Simulation summary

Crystal	Symmetry	System	Functional	Distance between the C-C neighbours that the load stretches most (at 12.8% tensile strain) [Å]	Distance between the C-C neighbours that the load stretches most (at 13.5% tensile strain) [Å]	Distance between the C-C neighbours that the load stretches most (at 14.2% tensile strain) [Å]	Distance between the C-C neighbours that the load stretches most (at 15% tensile strain) [Å]
carbon	Fd-3m	under uniaxial strain perpendicular to (111), in-plane lattice parameters fixed	r2SCAN	1.798	1.819	1.842	1.878